1. amorphous InGaZnO4 of low density (5.53 g/cm³), O atom (neighbours Zn at 2.04 Å (which has 4 O), In at 2.17 Å (5 O), In at 2.22 Å (5 O), In at 2.30 Å (4 O); 2.48 Å from the defect) at an O vacancy (charge +1; the missing O was bonded to 3 In; nearest metals In at 2.1 Å, In at 2.3 Å, In at 2.4 Å, Ga at 3.6 Å and Zn at 3.7 Å): DFT (r2SCAN) (remark: not checked against measurements; a learned potential made the glass; this form is never the stable one in HSE06) oxygen-17 isotropic hyperfine coupling (HFC) -96.0 MHz, smallest-magnitude principal component of the oxygen-17 hyperfine interaction -84.0 MHz, ¹⁷O hyperfine tensor eigenvalue of second-largest magnitude -84.0 MHz, principal value of A(¹⁷O) with the largest magnitude -119 MHz